Simulation summary

Calculations on Cs9Mn5F24 (I4/mmm) with r2SCAN+U yield an average volume per atom of 20 Å³/atom. Calculations on Li3Co2(PO4)(P2O7) (P1) (element: Li) with r2SCAN+U yield an E_hull after complete Li extraction of 99 meV/atom. With DFT-r2SCAN, we obtain for Mg2Ru3Ir2Si3 (R-3m) a ρ of 10.46 g cm⁻³, a cohesive energy of the solid of 5.64 eV per atom and an electronic density of states at the Fermi level N(EF) of 0.27 per eV per atom. With DFT-r2SCAN, we obtain for Ba2PbSbO6 (R-3) a ρ of 7.50 g cm⁻³, a decomposition energy (negative if stable) of -2 meV/atom, a cohesive energy of the solid of 4.82 eV per atom and an electronic density of states at the Fermi level N(EF) of 0.12 per eV per atom. Calculations on CuBrCl (Cm) with r2SCAN+rVV10 yield a ρ of 4.28 g cm⁻³, a decomposition energy (negative if stable) of 2 meV/atom and a cohesive energy of the solid of 2.92 eV per atom. Calculations on CdSiAs2 (P-4m2) with r2SCAN+rVV10 yield a ρ of 5.08 g cm⁻³, a cohesive energy of the solid of 3.16 eV per atom and an electronic density of states at the Fermi level N(EF) of 0.011 per eV per atom. In the lab, CdSiAs2 (chalcopyrite, I-42d) shows a density of 5.117 g/cm³ (X-ray). With DFT-HSE06, we obtain for Ba2MgBiSb (Cmc2_1) an average volume per atom of 39 Å³/atom. With DFT-PBE, we obtain for ScCrHfO5 (Cmc2_1) a ρ of 5.74 g cm⁻³, a decomposition energy (negative if stable) of 71 meV/atom and a cohesive energy of the solid of 6.74 eV per atom. Calculations on La3Au3Sb4 (I-43d) with DFT-PBEsol yield an enthalpy of formation of -1.0 eV per atom. With G0W0 from HSE06, we obtain for LiPrPtSn (F-43m) (start: HSE06) (remark: 4f levels left out) a minimum direct G0W0 band gap (HSE06 starting point) of 1.57 eV and a G0W0 offset of the lowest direct gap above the band gap (HSE06 starting point) of 0.67 eV. Calculations on Ba2MnPt3 (P6_3/mmc) with r2SCAN+rVV10 yield a magnetic moment per atom of 0.0 μ_B/atom. Calculations on Ba2FeSbO6 (P-3m1) with DFT-r2SCAN yield an average volume per atom of 14 Å³/atom.